Simulation summary

At the DFT (r2SCAN) level, intermetallic VCo2 (C2/m) (remark: doubtful) shows a magnetic moment of 0.77 μB per atom.
According to DFT (PBEsol), Mn2FeAs (F-43m) has a magnetic moment of 0.75 μB per atom.
According to MS0, the γ-MnO2(001) surface (C2/m) (slab thickness = 19.6 Å) (remark: not the ground state) has a magnetic moment of 1.00 μB per atom.
At the hybrid DFT (HSE06) level, the intermetallic CoPdNi(100) surface (C2/m) (slab thickness = 21.3 Å) shows a magnetic moment of 1.09 μB per atom.
At the DFT (PBEsol) level, the intermetallic FeIr4Zn(101) surface (P4/mmm) (slab thickness = 10.5 Å) (remark: not the ground state) shows a magnetic moment of 0.36 μB per atom.
According to HSE12s, the (11-20) surface of IrCo4Ni3 (P3m1) (3.8 Å film) (remark: doubtful: the cells may be in different spin or electronic states, so their differences needn't come from the stated change) has a magnetic moment of 1.48 μB per atom.
At the DFT (PBEsol) level, the intermetallic RuIr2Co(110) surface (P4/mmm) (slab thickness = 5.7 Å) (remark: doubtful) shows a magnetic moment of 0.32 μB per atom.
At the DFT (r2SCAN) level, the (101) surface of Mn2GeSe4 (I-42m) (5.1 Å film) (remark: not the ground state) shows a magnetic moment of 1.43 μB per atom.
According to EV93, the (11-20) surface of AuCoO2 (R-3m) (10.0 Å film) has a magnetic moment of 0.27 μB per atom.
At the HSE12s level, the (110) face of Rb2Co2NiS4 (rubidium cobalt nickel sulfide) (Fmmm) (slab thickness = 9.8 Å) shows a magnetic moment of 0.33 μB per atom.
According to DFT (r2SCAN), the (100) face of MgMnSi (magnesium manganese silicide) (P4/nmm) (slab thickness = 9.5 Å) has a magnetic moment of 1.14 μB per atom.
According to DFT (r2SCAN), the (001) surface of NiAu2 (C2/m) (13.4 Å film) has a magnetic moment of 0.21 μB per atom.
According to DFT (PBEsol), Fe2GeO5 (Cmcm) has a magnetic moment of 0.97 μB per atom.
At the WC level, Mn2Ga2Si (manganese gallium silicide) (P-3m1) shows a magnetic moment of 0.80 μB per atom.
At the hybrid DFT (HSE06) level, the intermetallic Co2Ag2Cu(001) surface (C2/m) (slab thickness = 16.6 Å) shows a magnetic moment of 0.80 μB per atom.
According to DFT (r2SCAN), intermetallic MgMnAu2 (Fm-3m) has a magnetic moment of 1.07 μB per atom.
According to HISS, the intermetallic Zr3RuFe2(101) surface (P4/mmm) (slab thickness = 12.0 Å) has a magnetic moment of 0.53 μB per atom.
According to DFT (LDA), the intermetallic Ba2PtNi(11-20) surface (R3m) (slab thickness = 6.5 Å) (remark: doubtful: the smearing may have much effect on the result) has a magnetic moment of 0.00 μB per atom.
At the SOGGA level, the (001) face of NiBi2O6 (nickel bismuth oxide) (P42/mnm) (slab thickness = 9.8 Å) shows a magnetic moment of 0.05 μB per atom.
At the r2SCAN+rVV10 level, the (110) face of V2Cr2GaSe8 (vanadium chromium gallium selenide) (Imm2) (slab thickness = 5.0 Å) shows a magnetic moment of 0.69 μB per atom.
At the hybrid DFT (HSE06) level, the (001) surface of Ti2Fe3Pt4 (C2/m) (23.0 Å film) shows a magnetic moment of 1.08 μB per atom.
According to DFT (PBEsol), the intermetallic UPdSn(10-10) surface (P63/mmc) (slab thickness = 8.5 Å) has a magnetic moment of 0.90 μB per atom.
According to r2SCAN+rVV10, the intermetallic Pt2Ni(001) surface (I41/amd) (slab thickness = 22.8 Å) has a magnetic moment of 0.54 μB per atom.
At the DFT (r2SCAN) level, the intermetallic Ti6TaCo5(001) surface (Immm) (slab thickness = 12.6 Å) (remark: doubtful) shows a magnetic moment of 0.18 μB per atom.
At the PBEsol+SOC level, a nanosheet of Zr3VS8 (zirconium vanadium sulfide) (R-3m) (N = 2 layers) shows a magnetic moment of 0.08 μB per atom.
According to hybrid DFT (HSE06), a film with its surfaces parallel to the (110) planes of intermetallic TiAg2Al (thickness: approx. 8 Å) has a magnetic moment of 0.38 μB per atom.
According to DFT (r2SCAN), the Ni(110) surface (slab thickness = 7.3 Å) has a magnetic moment of 0.74 μB per atom.
At the hybrid DFT (HSE06) level, the intermetallic WCoNi2(100) surface (I4/mmm) (slab thickness = 5.2 Å) shows a magnetic moment of 0.40 μB per atom.
According to HSE03, the intermetallic CoPd5(100) surface (Cmmm) (slab thickness = 5.7 Å) has a magnetic moment of 0.70 μB per atom.
At the DFT (PBEsol) level, the (110) surface of Ti2FeIr (Fm-3m) (8.5 Å film) shows a magnetic moment of 0.00 μB per atom.
At the DFT (r2SCAN) level, the intermetallic Fe3PtPd2(110) surface (Pmmm) (slab thickness = 8.7 Å) shows a magnetic moment of 1.76 μB per atom.
According to HISS, NpPd2Ge2 (neptunium palladium germanide) (I4/mmm) has a magnetic moment of 0.85 μB per atom.